MACE-MPA-0 (machine-learned potential) gives YAgSnPbS4 in P2/m an elastic Debye temperature of 222.9 K.
DFT (PBEsol) gives Cs2KInBr4 in I4/mmm an elastic Debye temperature of 123.5 K.
PET-OMat-S (machine-learned potential) gives CsRb3Pt2Bi4 in Amm2 an elastic Debye temperature of 74.03 K.
PET-OMAD-S (machine-learned potential) gives K2NbBr2I4 in C2/m an elastic Debye temperature of 112.8 K.
DFT (PBEsol) gives Ca2AuGe2 in C2/m an elastic Debye temperature of 298.6 K.
DFT (PBEsol) gives Pd2CuIn in P3m1 an elastic Debye temperature of 262.8 K.
SevenNet-0+D3(BJ) (machine-learned potential) gives LaSbO4 in C2/c an elastic Debye temperature of 417.2 K.
DFT (PBEsol) gives Ag2In2SeTe3 in C2 an elastic Debye temperature of 164.6 K.
DFT (PBEsol) gives BiSb3Se6 in P2_1/m an elastic Debye temperature of 156.4 K.
DFT (PBEsol) gives SrAu2Cu in R-3m an elastic Debye temperature of 197.6 K.
DFT (r2SCAN) predicts that Pd4MgAl3 in Im-3m has an elastic Debye temperature of 352.4 K.
PET-OMAD-S (machine-learned potential) predicts that TaVCu in Cmmm has an elastic Debye temperature of 297.2 K.